Computed values

WMo7(02-21) surface (R-3m, no. 166) by r2SCAN meta-GGA -> workfunction 3.96 eV
Fe4Co8Ga3Si (R-3m, no. 166), neutral vacant cobalt site (VCo) by r2SCAN meta-GGA -> M_tot(with vacancy) − M_tot(pristine) -1.57 μB
CdGaPS (R3m, no. 160) by r2SCAN meta-GGA -> atomic volume 22.5 Å^3/atom
AgOF(001) surface (Immm, no. 71) by r2SCAN+rVV10 -> electron affinity (semilocal DFT) 5.01 eV, ionisation potential from a semi-local functional 5.68 eV
HfTa2N (P4/nmm, no. 129) by GGA-PBEsol -> shear modulus G 84 GPa, Young's modulus of elasticity 224 GPa
Ir3Ge4(11-1) surface (C2/m, no. 12) by r2SCAN meta-GGA -> specific surface energy 1.29 J m⁻²
RhTe7Se32 (P1) by r2SCAN+rVV10 -> total magnetic moment per atom 0.00 μB per atom
ZrTi7(CO3)16 (P-1, no. 2) by r2SCANh -> formation energy from the elements -2.01 eV atom⁻¹
Bi24CuSb7Te48 (Cm, no. 8) by HSE06 hybrid DFT -> calculated band gap 0.00 eV
K3MnV2O8 (C2/m, no. 12) by r2SCAN+U -> formation energy from the elements -2.34 eV atom⁻¹
BaGeTeO6 (P312) by r2SCAN, of the electrons alone, at long wavelengths -> birefringence 0.113, index of refraction 1.801
Sc2O (P-3m1, no. 164), treated as non-magnetic by r2SCAN meta-GGA -> formation energy from the elements -2.08 eV atom⁻¹